Fe2RhAu (P4/mmm), neutral Fe-on-Rh antisite, 32-atom cell
functional: HSE06
DOS near E_F (about ±0.4 eV): 0.408 states/eV per atom
spin polarisation near the Fermi level: -56.99 %
net spin magnetisation per cell: 61.07 μ_B
maximum site-projected spin moment: 3.420 μ_B

Cs2AuP (Cmcm)
functional: HSE06
volume per atom: 35.7 Å³/atom

hexagonal AlGaPd₂Mg₄ (P6̄m2, No. 187)
functional: vdW-DF3-opt2
remark: doubtful
DOS near E_F (about ±0.4 eV): 0.280 states/eV per atom

ullmannite-type IrSbSe (P2₁3, No. 198), (001) slab, 9.3-Å-thick slab
functional: PBEsol
ionization potential (IP): 4.86 eV

Ti4CuSi4 (C2/m), neutral Ti vacancy (7-fold site), 27-atom cell, from the pure elements
functional: r2SCAN
E_f: 3.62 eV

tetragonal Al₂Co₄NbTi (P4̄m2, No. 115), point defect V_Nb[0], 32-atom host supercell
functional: r2SCAN
DOS near E_F (about ±0.4 eV): 0.717 states/eV per atom

orthorhombic Au₂RbPSe₄ (I222, No. 23), (001) slab, 13.1-Å-thick slab
functional: LDA
surface energy σ: 0.23 J/m^2

tetragonal WVGe₄ (P4/mmm, No. 123), (110) slab, 9.3-Å-thick slab
functional: r2SCAN
WF: 4.33 eV

cubic Cu₇SrO₁₂ (Im3̄, No. 204), point defect V_O[0], 40-atom supercell, referenced to the pure elements
functional: r2SCAN+D3(BJ)
E_f: 1.07 eV

tetragonal VAg₂KO₄ (I4̄2m, No. 121), (100) slab, 5.8-Å-thick slab
functional: LDA
remark: doubtful: it includes the strain energy of another functional's geometry
surface energy σ: 0.48 J/m^2

Pu2Ni2Sn (P4/mbm)
functional: r2SCAN
remark: not the ground state
DOS near E_F (about ±0.4 eV): 1.251 states/eV per atom
spin polarisation near the Fermi level: 62.03 %
maximum site-projected spin moment: 4.737 μ_B

hexagonal ZnNi₃Ta₂ (P6₃/mmc, No. 194), (101̄0) slab, 4.2-Å-thick slab
functional: HSE06
DOS near E_F (about ±0.2 eV): 0.552 states/eV per atom